DFT results

Calculations on the (10-10) surface of Ti6CoS2 (P-62m) (5.8 Å film) with r2SCAN meta-GGA yield a density of states within about 0.2 eV of the Fermi energy of 1.226 states/eV per atom.